formula & symmetry & theory & E_f [eV atom⁻¹] \\
\hline
PbAuCa2 & P4/mmm & r²SCAN & -0.8 \\
BaLi12Ge4 & Im-3 & r²SCAN & -0.1 \\
Cs2CrSnCl6 & I4/mmm & HSE06 & -1.6 \\
ScCuTe2 & P2/m & HSE06+D3 & -0.9 \\
PdTl2Br6 & R-3 & r²SCAN+rVV10 & -0.7 \\
HfOS & R-3m & r²SCAN & -2.8 \\
GaPtMg & F-43m & PBEsol & -0.6 \\
B2 ThSe & - & r²SCAN & -1.6 \\
Be2CoLa & R-3m & r²SCAN+rVV10 & 0.0 \\
CsBrF & P4/mmm & rev-vdW-DF2 & -1.7 \\
Lu2HBr2 & R-3m & r²SCAN+rVV10 & -1.2 \\
TaGa3Ba3Si2O14 & P321 & r²SCAN & -2.9 \\
Pt7La9 & R-3 & r²SCAN & -1.1 \\
Pt3MgO4 & C2/m & r²SCAN & -1.1 \\
Ca3La2YO12B3 & C2 & r²SCAN & -3.3 \\
InLi2B2 & R-3m & r²SCAN+rVV10 & -0.2 \\